Calculated properties

regular Si–Si pair bond in the near-interface region of SiO2 on Si(001), 0.2 Å into the amorphous SiO2 from interface 2, total charge 0, reaction: Si-Si + H2 → Si-H + H-Si
functional: RPBE
remark: one path at one site in one model; a route with other bond changes is lower; not checked against measurements
saddle-point energy relative to the neutral site and H2 at infinite separation: 2.97 eV